Simulation summary

2H-tungsten(IV) selenide [P63/mmc], molybdenum incorporated on the tungsten sublattice (Mo_W) / DFT-HSE06 / net spin moment at charge 0: 0 μB
BiMg2O6P [Pnma], nitrogen incorporated on the oxygen sublattice (N_O), 4c site (0.26, 0.25, 0.31) / r2SCAN with HSE06 band edges / 0–0 transition energy for electron capture starting from charge state 0: 2.77 eV / lattice reorganization energy λ (e⁻ capture, initial q = 0): 1.39 eV / average vibrational quantum for electron capture by a centre of charge 0: 70 meV / lower-bound Huang-Rhys factor for capture of an electron by the defect with charge 0: 19.9 / classical barrier for electron capture by multiphonon emission at a center of charge 0: 0.35 eV / PL peak position for radiative electron capture by the 0 charge state: 1.39 eV
As2Ba3P4Sr3 [P-62m], barium vacancy (Va_Ba) diffusion, ion charge: 2, path: the easiest / r2SCAN+rVV10 on a learned potential's paths / E_mig: 1.14 eV
Mg2PtZn3(0001) surface [R-3m], terminated by 3 Zn over Mg and, on the other side, terminated by Mg over Pt / DFT-r2SCAN / averaged surface energy E_surf: 1.42 J/m² / mean surface stress (fxx + fyy)/2 (tension positive): 2.0 N/m
GeRhY(1 0 0) surface [Pnma], terminated by 2 Y over Rh / DFT-r2SCAN / work function φ: 3.14 eV
monoclinic hafnium(IV) oxide [P21/c], nitrogen-hydrogen pair (N_O–H_i) / DFT-HSE06 (remark: the host may rearrange around N_O–H_i(+5); N_O–H_i(+5) may not be converged) / net spin moment at charge +5: 1 μB
TiNbIr2 [P4/mmm], (001) surface, ending in Ir over Ti and, on the other side, ending in Nb over Ir / DFT-r2SCAN / averaged surface energy E_surf: 3.18 J/m² / mean surface stress (fxx + fyy)/2 (tension positive): 2.3 N/m
Sr2IrIn8 [P4/mmm], (101) surface, ending in half a plane of In over In and Sr / DFT-r2SCAN / isotropic surface stress f (tensile positive): 0.6 N/m
Br7ClNb3 [P3m1] / r2SCAN+rVV10 / layer thickness d (between outermost atomic centres): 3.59 Å / layer strain upon isolation from the bulk: 0.0 % / centre-to-centre layer separation in the crystal: 6.48 Å / shortest interlayer contact: 3.56 Å
TaW [Pm-3m], dilute Cu solute / DFT-r2SCAN (remark: it replaces W) / ΔH_sol at saturation: 0.65 eV / volume change: -2.6 Å³ per solute atom
C12H12Cl4Cu2N6(0 0 1) surface [C2/c], terminated by H over CH, H (out of CuH), C (out of C2H), C, Cl, N, C, CH (out of C2H), Cu (out of CuH), C and NH2Cl / r2SCAN+rVV10 / E_surf: 0.26 J/m²
Rh4Si5 [P21/m], dilute boron incorporated on the silicon sublattice (B_Si) / DFT-r2SCAN (remark: with a chemical potential of -0.1 eV for the replaced atom) / impurity solution energy relative to its pure element: 0.82 eV